Computed values

Off-center C_Ni paired with off-center N_Ni in NiSi [Pnma] (MnP type structure, 96-site supercell, 2.58 Å apart, on lattice sites 2.65 Å apart, sharing no host neighbours, C beside 3 Si and 1 Ni, N beside 3 Si) was studied in DFT-r2SCAN, where its nearest N–Si separation equals 1.77 Å and its displacement of N from the ideal lattice site equals 1.10 Å.